Simulation summary

HSE06 gives a strontium-for-calcium substitution (8-fold site) in triclinic Ca-Rh-Zn compound Ca3RhZn3 (space group P-1, triclinic) (substituted fraction x = 1/12) a DOS within ~0.4 eV of EF of 0.495 states/eV per atom.
r2SCAN+D3(BJ) predicts that an arsenic-for-sulfur substitution (site 3 of 3) in monoclinic Sn4S3Se3Te2 (space group Pm, monoclinic) (substituted fraction x = 1/6) has a substitutional energy of 1.2 eV.
LDA gives NaBS2 (space group R-3c) a theoretical largest gap near EF of 2.512 eV and a theoretical energy separation between the highest filled and lowest empty states of 2.512 eV.
rev-vdW-DF2 predicts that the (11-20) facet of hexagonal MoRuGe (molybdenum ruthenium germanide) (space group P-6m2, hexagonal) (film thickness 6.3 Å) (remark: doubtful: it includes the strain energy of another functional's geometry) has a surface energy σ of 2.3 J/m².
AM05 gives rhombohedral CdInPS (space group R3m, rhombohedral) a cell volume per atom of 26 A^3/atom.
HSE06 predicts that orthorhombic BaSr2O3 (barium strontium oxide) (space group Immm, orthorhombic) has a theoretical band gap of 3.9 eV.
HSE06 gives a scandium-for-hafnium substitution in tetragonal Hf-Ni-Al compound HfNiAl5 (space group P4/mmm, tetragonal) (substituted fraction x = 1/4) (remark: doubtful: it includes the strain energy of another functional's geometry) a substitutional energy of -0.5 eV.
OFR2 predicts that tetragonal La2SbO2 (space group I4/mmm, tetragonal) has a DOS within ~0.2 eV of EF of 0.180 states/eV per atom.
HSE06+D3(BJ) predicts that a bromine-for-selenium substitution (site 4 of 4) in trigonal Zr3S2Se4 (space group P3m1, trigonal) (substituted fraction x = 1/16) (remark: doubtful) has a total spin magnetic moment of the cell of 0.500 μB and a largest atomic spin magnetic moment of 0.071 μB.
HSE06 predicts that a gallium-for-yttrium substitution in orthorhombic YAlN2 (yttrium aluminum nitride) (space group Pna2_1, orthorhombic) (substituted fraction x = 1/8) has a theoretical largest gap near EF of 3.946 eV and a theoretical energy separation between the highest filled and lowest empty states of 3.946 eV.
r2SCAN predicts that a neutral zirconium vacancy (3-fold site) in hexagonal Zr3InN2 (zirconium indium nitride) (space group P6_3/mmc, hexagonal) (36-atom simulation cell, with respect to the elemental phases) has a defect formation energy of 2.5 eV.
r2SCANh gives monoclinic In3AlN4 (indium aluminum nitride) (space group Pc, monoclinic) a theoretical largest gap near EF of 1.445 eV and a theoretical energy separation between the highest filled and lowest empty states of 1.445 eV.